compound  case  method  mean Bader charge of Ho [e]  mean Bader charge of Hf [e]  mean Bader charge of Zr [e]  mean Bader charge of O [e]
monoclinic Hf0.5Zr0.5O2, space group P21/c, doped with holmium (12.5% of cation sites) and containing 3.12% compensating oxygen vacancies  stress-free, one quasi-random Hf14Zr14Ho4O62 cell  r2SCAN+rVV10  2.20  2.71  2.68  -1.36